With DFT (r2SCAN), we obtain for decohesion at a (100) layer of silicon atoms substituting for titanium in titanium mononitride (Fm-3m) (2.79 Si per nm² or 1 per 4 primitive cells of the plane, neutral cell, cut between atomic planes 2.12 Å apart, with Ti and N outermost on both sides) a cleavage stress σ at an opening of 0.25 Å (unrelaxed) of 31.1 GPa, a cleavage stress σ at an opening of 0.37 Å (unrelaxed) of 33.2 GPa, a cleavage stress σ at an opening of 0.45 Å (unrelaxed) of 32.5 GPa, a cleavage stress σ at an opening of 0.65 Å (unrelaxed) of 27.5 GPa, a cleavage stress σ at an opening of 0.9 Å (unrelaxed) of 19.2 GPa and a cleavage stress σ at an opening of 1.4 Å (unrelaxed) of 7.90 GPa.
Calculations on tantalum trialuminide (I4/mmm) (D022 structure, under a constant hydrostatic pressure of 8 GPa, in tension along [100], other stresses relaxed, stress and strain counted from the hydrostatic state) with DFT (r2SCAN) (remark: not checked against measurements; in r2SCAN an instability sets in before the peak) yield an ideal strength in tension (first peak of the true stress vs. strain curve) of 27.0 GPa and an ε_eng at peak tensile stress of 14.5 %.
Calculations on an O atom (neighbours Ga at 1.83 Å (which has 4 O), Ga at 1.85 Å (4 O), Zn at 2.36 Å (5 O)) in amorphous 1:3:6 indium-gallium-zinc oxide (defect-free, quenched sample 5, 1 eV broadening, energy scale calibrated to ZnO's measured peak) with r2SCAN with a full core hole (remark: not checked against measurements; a learned potential made the glass) yield a maximum cross-section σ_max of the 1st of 3 O K-edge absorption peaks of 1.22 Mb, an absolute height of the 2nd of 3 peaks in the oxygen K-edge absorption spectrum of 0.51 Mb and a maximum cross-section of the 3rd of 3 peaks in the O K-edge absorption spectrum of 0.39 Mb.
Calculations on the ligand transfer F* + AlCl(CH3)2 → Cl* + AlF(CH3)2, which hands Cl to a top Al atom (originally bonded to 5 F) on 5-coordinate surface site on α-AlF3(01-12) (1.92 nm² cell) with HSE06-D3(BJ)//r2SCAN+rVV10 (remark: not checked against measurements) yield an energy of the most strongly bound state found relative to the separated reactants of -2.67 eV.
With hybrid DFT (HSE06), we obtain for a Li(Ga)-Sn(Ga) pair in β-gallia (charge 0, spin 1/2, on the Ga site with 6 O at a mean 2.00 Å and the Ga site with 6 O at a mean 2.00 Å, about C1 symmetry, nucleus: O with 3 Ga at 1.84 to 1.96 Å, 2.98 Å from the atom with the most spin) an isotropic hyperfine parameter a for ¹⁷O of -6.06 MHz, an axial component of the ¹⁷O hyperfine tensor, (A∥ − A_iso)/2 of -4.92 MHz, a quadrupolar coupling constant χ of oxygen-17 of 4.70 MHz, a quadrupole asymmetry parameter of 0.43, a spin density integrated over the atom's Voronoi cell of 0.026 electrons and a N_s↑ − N_s↓ in the atom's PAW sphere of 0.001 electrons.
Calculations on a Si atom (in Cl4Si2; bonded to Cl and Si, and to 2 O of the surface) of the adsorbed product of the step O-H* + O-Si(SiCl3)Cl2* → (O)2Si(SiCl3)Cl* + HCl (earlier: Si2Cl6 binds at O-H and loses Cl as HCl; SiCl3 = trichlorosilyl) on hydroxylated α-Al2O3(0001) surface with 15.3 bridging OH groups per nm² (coverage 0.73 per nm²) with HSE06 ΔSCF on r2SCAN+rVV10 geometries (remark: not checked against measurements; the product may have lower forms) yield a Si 2p3/2 core-level shift (CLS) from the line of Si with bonds to 3 Cl and to Si in gas-phase Si2Cl6 of -3.08 eV.
With PBEsol on HSE06 geometries, we obtain for La on Hf's site next to La on Hf's site in monoclinic HfO2 (P21/c) (charge -1, spin 1/2, about C1 symmetry, nucleus: La with 7 O at 2.24 to 2.44 Å, part of the defect, 4.36 Å from the atom with the most spin) (remark: this charge is never the stable one; the isotropic part lacks core polarization) a ¹³⁹La isotropic hyperfine coupling constant of 5.88 MHz and an anisotropic ¹³⁹La hyperfine coupling constant b (A∥ = a + 2b) of 6.20 MHz.
With PBEsol ΔSCF on r2SCAN+rVV10 geometries, we obtain for a surface Zr atom (bonded to 5 O, and to I of the adsorbate; 0.8 Å below the adsorbate-free surface's top heavy atom) beside reacted TiI4 (split into I3Ti (on O and Zr) and I (on Zr)) on clean monoclinic ZrO2(-111) slab (coverage 0.75 per nm²) (remark: its lab check passed, but had no case like this; its calibration, in a metal, may not carry over; other products may be lower; less sure for a transition metal in a compound) a Zr 3d5/2 BE (vs. E_vac of the adsorbate-free surface, one-point calibration to experiment) of 186.26 eV.
With r2SCAN ΔSCF on r2SCAN+rVV10 geometries, we obtain for a C atom (in C4H10Al; bonded to 2 H, C and Al; one of 2 alike) of reacted AlEt3 (split into C4H11AlO (with OH from the slab, with no bond to the surface) and C2H5 (on Si)) on Si0.5Ge0.5(100) with Si–OH and Ge–H on every dimer, alternating sides along the dimer row (coverage 0.82 per nm²) (remark: not checked against measurements; one random arrangement of the alloy; other products may be lower) a carbon 1s core-electron binding energy shift (ΔCEBE) from C bonded to 2 H, C and Al in an isolated Al(C₂H₅)₃ molecule of -0.80 eV, an initial-state core-level binding-energy shift of C 1s relative to C bonded to 2 H, C and Al in TEAl gas of 0.31 eV and a final-state part of the C 1s CLS vs. C bonded to 2 H, C and Al in gas-phase triethylaluminum of -1.11 eV.
With rev-vdW-DF2, we obtain for Cl–Si bond scission of SiCl* to Cl* + Si* over Rh(100) (remark: this method missed its lab check) an activation energy from the adsorbed reactant of 0.76 eV.
With rev-vdW-DF2, we obtain for the reaction 2 NiCp(NO)(g) + 3 AlI3(g) + 21/2 H2(g) → Ni2Al3(s) + 2 CpH(g) + 2 NH3(g) + 2 H2O(g) + 9 HI(g) (remark: this method missed its lab check, putting depositions too far uphill) a reaction energy (electronic) of -1.36 eV, a Gibbs free energy change at 200 °C for gaseous reactants and products each at 1 bar of -0.72 eV, a Gibbs free energy change at 300 °C for gaseous reactants and products each at 1 bar of -0.76 eV and a Gibbs free energy change at 400 °C for gaseous reactants and products each at 1 bar of -0.78 eV.
Calculations on a Si(In)-v(P) pair in ZB indium(III) phosphide (charge +1, spin 1/2, about Cs symmetry, nucleus: In with 3 P at 2.59 to 2.67 Å and 1 In at 3.22 Å, 4.13 Å from the atom with the most spin, mean of 2 alike) with r2SCAN on HSE06 geometries yield a spin density integrated over the atom's Voronoi cell of 0.023 electrons.
Calculations on a Zn atom (bonded to 4 O; 3.47 Å from the defect) at interstitial H (charge -1; as H on metal; nearest metals Zn at 1.6 Å, Zn at 1.6 Å, Zn at 2.6 Å, Zn at 2.7 Å and Zn at 2.9 Å) in amorphous In-Zn mixed oxide with a molar In-to-Zn ratio of 1:5 with HSE06 on r2SCAN geometries (remark: such values missed their lab check; a learned potential made the glass; the structure isn't a minimum in HSE06; usually not the lowest form at this charge; includes a lasting rearrangement of the glass) yield a zinc-67 quadrupolar coupling C_Q of 23.1 MHz.
With r2SCAN ΔSCF on r2SCAN+rVV10 geometries, we obtain for a C atom (in a molecule with no bond to the surface; bonded to 3 H and C; one of 2 alike) of intact adsorbed Ru(EtCp)2 on (0001) surface of ruthenium with every fcc hollow occupied by one hydrogen atom (coverage 0.99 per nm²) (remark: its lab check passed, but had no case like this) a binding energy of the C 1s photoemission line (zero at the Fermi level, calibrated using one measured line) of 284.15 eV.
With RPBE, we obtain for Ru/Au(100), single adatom at a close-packed step (remark: the same calculation in r2SCAN+rVV10 missed its lab check on metal adatoms; the adatom is metastable, as it's lower once it enters or rearranges the surface) an energy change on adsorbing a free atom at the step's foot (negative if bound) of -3.299 eV.
Calculations on polar orthorhombic HfO2 (Pca2₁) with N on 3.12% of anion sites, charge-compensated by vacancies on 1.56% of O sites ((111) film at +2% biaxial strain, Hf32O61N2 cell, uniform polarization reversal through the tetragonal structure) with r2SCAN+rVV10 (remark: the tetragonal structure is distorted) yield a mean distance moved by the anions relative to the cations of 0.503 angstrom and an average dynamical charge per anion along the switching path of -1.94 e.
Calculations on the product complex of the gas-phase protolysis Sn(N(CH3)2)4 + HI → Sn(N(CH3)2)3I + HN(CH3)2 (singlet) with r2SCAN-D4//ωB97X-D3(BJ) (remark: not checked against measurements) yield a ΔH(298 K) relative to separated reactants of -149.5 kJ mol⁻¹.
Calculations on adsorbed CH3 on the silicon-terminated (111) surface of CoSi2 already bearing 1.8 PF3 per square nanometer (1.12 nm² cell) with rev-vdW-DF2 yield a minimum adsorbate–surface C–Si distance of 1.90 angstrom and an internal C-H bond length of the adsorbate of 1.10 angstrom.
Calculations on rutile TiO2 with 1 Ti replaced by Sc and 1 interstitial lithium in a supercell of 16 formula units (lowest arrangement found, stress-free, space group P1, the ideal rutile cell's axes a ≤ b, single domain at 0 K and fixed strain) with DFT-PBEsol (remark: the same calculation in r2SCAN+rVV10 missed its lab check; the rutile cell can't hold a distortion that may lower it; the cell is polar, so this may be a frozen ferroelectric's response; undoped rutile TiO2 comes out much too soft) yield a dielectric constant along c between fields of ±1 MV/cm of 243, a field-induced polarization at 1 MV/cm along c (stiffer field polarity) of 18.99 μC/cm2, a charged energy density at 1 MV/cm along c, in the less polarisable sense of 8.65 J/cm³, an electric polarisation induced by a 1 MV/cm field in the more polarisable sense of the c axis of 23.95 μC/cm2 and an ESD at 1 MV/cm (along c, softer polarity) of 11.75 J/cm³.
With r2SCAN+rVV10, we obtain for the reaction SiHCl3(g) + H* → SiHCl2* + HCl(g) (exchange with a surface group; the molecule's Si atom gives one of its own H atoms to the leaving group, and takes the surface's) at a surface Sn atom next to Ge on H/Ge(001)-(2×1) (2.56 nm² cell) a Si–Sn distance for the bond formed in the reaction, in the product of 2.58 angstrom and a Si–H distance for the bond formed in the reaction, in the product of 1.48 angstrom.
With DFT (r2SCAN), we obtain for P-doped wurtzite GaN (8.33% anion substitution) (stress-free, Ga48P4N44 cell) (remark: not checked against measurements) an a lattice parameter of 3.239 angstrom and a unit-cell dimension along the c axis of 5.277 angstrom.
With RPBE, we obtain for a single Al adatom at an A-type step on Al(111) with Ti in every other edge site (remark: the same calculation in r2SCAN+rVV10 missed its lab check on barriers; probably depends on the cell's size; the slab's magnetism may be an artefact; the added element's arrangement is assumed) a hopping activation energy on the upper side of the step, on the terrace of 0.296 eV and an E_hop for descent over the step (from the upper edge) of 0.468 eV.
Calculations on the etch step (*CH2)2(*O)SiF + HF(g) + NH3(g) → (*CH2)(*O)SiF2 + *CH3 + NH3(g) (HF breaking the Si-C back bond, with NH3 as the proton's relay; CH2 in place of two of the site's O neighbours) on α-cristobalite SiO2(101) with 4.9 single silanols per nm² (1.63 nm² cell) with r2SCAN+rVV10 (remark: not checked against measurements) yield a ΔE_rxn (separated reactants → separated products) of -1.07 eV, a reaction energy to the adsorbed products, referenced to the separated reactants, excluding desorption of -1.28 eV and an E_des(product) of 0.20 eV.
With hybrid DFT (HSE06), we obtain for an In(Ga)-Mn(Ga) pair in wurtzite gallium(III) nitride (charge -1, spin 5/2, about Cs symmetry, nucleus: Mn with 4 N at 2.06 to 2.07 Å, part of the defect and with the most spin) (remark: transition-metal guests' couplings missed their lab check; the orbital term is left out, and may be large) an A_iso(⁵⁵Mn) of -107 MHz and an axial hyperfine constant b(⁵⁵Mn) (A∥ = A_iso + 2b) of 0.19 MHz.